Calculated properties

cubic cadmium telluride [F-43m], interstitial S atom (S_i) | the study of a defect (r2SCAN, against HSE06's band edges) | defect formation energy (DFE) with EF at the center of the band gap, under defect-favoring growth conditions: 1.63 eV | interstitial formation energy at mid-gap (elemental reference): 1.15 eV
La3 Mg4 Sn4 [Immm] | DFT-r2SCAN | heat of formation: -0.63 eV atom⁻¹